ωB97X-D3(BJ) gives the gas-phase reaction HfCpCl3 + cyclo[OSiH2OSiH2] → Hf(OSiH2OSiH2Cl)CpCl2 (second reactant: a molecular model of a siloxane ring of two Si; surface modeled: silica) a Hf Hirshfeld charge (product) of 0.64 e and a q_Hirshfeld(Si) at the reaction site in the product of 0.43 e. ωB97X-D3(BJ) predicts that the gas-phase reaction Hf(N(CH3)2)3Cp + cyclo[OSiH2OSiH2] → Hf(OSiH2OSiH2N(CH3)2)(N(CH3)2)2Cp (second reactant: a molecular model of a siloxane ring of two Si; surface modeled: silica) has a Hf Hirshfeld charge (product) of 0.66 e and a q_Hirshfeld(Si) at the reaction site in the product of 0.42 e.